Simulation summary

Calculations on the (010) surface of CoFeSi2O6 [P21/c] (on: cation) with r2SCAN+U yield a CO adsorption energy at a metal or metalloid cation site of -0.62 eV, a H<sub>2</sub>O adsorption energy at a metal or metalloid cation site of -1.05 eV and an adsorption energy difference (CO minus H<sub>2</sub>O) at a metal or metalloid cation site of 0.43 eV.
With r2SCAN+U+rVV10, we obtain for the WCu<sub>4</sub>O<sub>5</sub> (100) surface [I-4] (on: cation) a CO adsorption energy at a metal or metalloid cation site of -1.52 eV, a H<sub>2</sub>O adsorption energy at a metal or metalloid cation site of -0.70 eV and an adsorption energy difference (CO minus H<sub>2</sub>O) at a metal or metalloid cation site of -0.82 eV.
With r²SCAN, we obtain for the RuCeRa<sub>2</sub>O<sub>6</sub> (111) surface [Fm-3m] (on: cation) a CO adsorption energy at a metal or metalloid cation site of -2.27 eV.
Calculations on the Rh<sub>2</sub>NiO<sub>4</sub> (001) surface [Imma] (on: cation) with r2SCAN+U yield a CO adsorption energy at a metal or metalloid cation site of -2.18 eV, a H<sub>2</sub>O adsorption energy at a metal or metalloid cation site of -1.33 eV and an adsorption energy difference (CO minus H<sub>2</sub>O) at a metal or metalloid cation site of -0.85 eV.
Calculations on the VMgO<sub>2</sub> (10-14) surface [R-3m] (on: cation) with r2SCAN+U yield a CO adsorption energy at a metal or metalloid cation site of -1.23 eV, a H<sub>2</sub>O adsorption energy at a metal or metalloid cation site of -0.72 eV and an adsorption energy difference (CO minus H<sub>2</sub>O) at a metal or metalloid cation site of -0.51 eV.
Calculations on the VFeSi<sub>2</sub>O<sub>6</sub> (110) surface [P2<sub>1</sub>/c] (on: cation) with r2SCAN+U yield a CO adsorption energy at a metal or metalloid cation site of -1.26 eV, a H<sub>2</sub>O adsorption energy at a metal or metalloid cation site of -1.21 eV and an adsorption energy difference (CO minus H<sub>2</sub>O) at a metal or metalloid cation site of -0.05 eV.
With r2SCAN+U, we obtain for the IrTi<sub>15</sub>O<sub>32</sub> (31-2) surface [C2] (on: cation) a CO adsorption energy at a metal or metalloid cation site of -2.41 eV, a H<sub>2</sub>O adsorption energy at a metal or metalloid cation site of -1.53 eV and an adsorption energy difference (CO minus H<sub>2</sub>O) at a metal or metalloid cation site of -0.88 eV.
With r2SCAN+U, we obtain for the (010) surface of Cu3Ni2TaO6 [C2/m] (on: cation) a CO adsorption energy at a metal or metalloid cation site of -0.69 eV, a H<sub>2</sub>O adsorption energy at a metal or metalloid cation site of -1.01 eV and an adsorption energy difference (CO minus H<sub>2</sub>O) at a metal or metalloid cation site of 0.33 eV.
With r2SCAN+U, we obtain for the (001) surface of CuMnO3 [P-1] (on: cation) a CO adsorption energy at a metal or metalloid cation site of -0.59 eV.
With r2SCAN+U, we obtain for the W<sub>4</sub>RuZn<sub>3</sub>O<sub>16</sub> (010) surface [P2/c] (on: cation) a CO adsorption energy at a metal or metalloid cation site of -2.73 eV, a H<sub>2</sub>O adsorption energy at a metal or metalloid cation site of -1.39 eV and an adsorption energy difference (CO minus H<sub>2</sub>O) at a metal or metalloid cation site of -1.33 eV.
With r2SCAN+U, we obtain for the (010) surface of Ca3Ti5O12 [R-3c] a CO adsorption energy at a metal or metalloid cation site of -1.58 eV.
With r2SCAN+U, we obtain for the Os<sub>2</sub>Ni<sub>27</sub>O<sub>30</sub> (010) surface [P-1] (on: cation) a CO adsorption energy at a metal or metalloid cation site of -1.62 eV.
With r²SCAN, we obtain for the (110) surface of AuIn3O6 [P-1] a CO adsorption energy at a metal or metalloid cation site of -0.23 eV.